Calculated properties

| Crystal | Space group | Method | Formation energy [eV per atom] | experiment |
|---|---|---|---|---|
| zirconium triselenide (ZrSe$_3$) | P2$_1$/m | r2SCAN+rVV10 | -1.2 | - |
| Ga1 N2 Ti1 V2 | P3m1 | r²SCAN | -1.1 | - |
| Ta2N3 | P63/mmc | r²SCAN | -0.7 | - |
| gamma′-V2O5 | Pnma | r2SCAN+rVV10 | -2.5 | V2O5 (Pmmn): formation enthalpy -373 kcal/mol (298 K) |
| Al4 Be15 O21 | P31m | r²SCAN | -3.0 | - |
| Ag15InAl16Te8S24 | P1 | HSEsol | -0.8 | - |
| Ge1 Ir2 Si1 | P2$_1$ | r²SCAN | -0.3 | - |
| La1 O32 Sr16 Zr7 | P$\bar{1}$ | r2SCAN0 | -3.3 | - |
| Al3 Ba2 O18 Sb3 Sr4 | I4/mmm | r²SCAN | -2.8 | - |
| As10 Cs2 Na2 P2 Si11 Sn1 | Pm | r2SCANh | -0.3 | - |
| Gd1 Mo5 O8 | P2$_1$/c | r2SCAN+U | -2.0 | - |
| Li1 O4 Rb2 Ta1 | C222$_1$ | r²SCAN | -2.5 | - |
| Al7 In1 Sb8 | C2 | r2SCAN+rVV10 | -0.2 | - |
| Ag2 Li3 Mg3 Na4 Te8 | P3m1 | r²SCAN | -0.9 | - |
| HgTa2O6 | Pbcn | r²SCAN | -2.5 | - |
| body-centered tetragonal elemental gallium | - | r²SCAN | 0.1 | - |